Computed values

* LaYRhCu in Amm2: DFT-r2SCAN field gradient Vzz (Rh) 6.04 ×10²¹ V/m², field gradient's asymmetry (Rh) 0.66, field gradient Vzz (Cu) -4.52 ×10²¹ V/m², field gradient's asymmetry (Cu) 0.03, quadrupole coupling size (Cu) 24.0 MHz, highest NQR line (Cu) 12.0 MHz